## Nb₂Mn₃Al in P6₃/mmc
rev-vdW-DF2 results
net magnetic moment μ: 0.35 μ_B/atom

## Fe₄Pt₃Pd₂ in C2/m
DFT (PBEsol) results
net magnetic moment μ: 1.51 μ_B/atom